First-principles data

compound, case, functional, remark, Hf 4f7/2 XPS binding energy referred to the vacuum level of the surface before adsorption and calibrated to a single measured peak [eV]
bare monoclinic HfO2(-111), "surface Hf atom (bonded to 6 O, and to O of the adsorbate; 1.3 Å below the adsorbate-free surface's top heavy atom) beside intact adsorbed H2O, coverage 0.76 per nm²", HSE06 ΔSCF on r2SCAN+rVV10 geometries, "its lab check passed, but had no case like this; its calibration, in a metal, may not carry over; at best metastable, as a reacted form is lower; less sure for a transition metal in a compound", 21.65